Computed values

Within r2SCAN meta-GGA, Co solute atom in the [001]-tilt Σ5 (310) symmetric grain boundary of bcc Nb (solute concentration at the boundary of 1 atom/0.86 nm²) (remark: not checked against measurements; the two sides sheared, so it depends on the coverage) is found to have a free-surface segregation energy from a substitutional site in bulk Nb (negative if bound) (solute left where the cleavage finds it) of 0.05 eV. a-In-Ga-Zn-O (In:Ga:Zn = 5:1:6) containing an O_i defect (site forming a peroxide in charge state 0, one O bonded to Ga (1.88 Å) and Zn (1.98 Å), the other to two Zn (1.98 and 2.01 Å), Fermi level at the CBM, relative to ½O2) was studied in DD-PBE0 (remark: a learned potential made the glass; not checked against measurements, and a related check on crystals missed; one site in one model; includes a lasting rearrangement of the glass), where its formation energy (charge -2) equals -1.35 eV.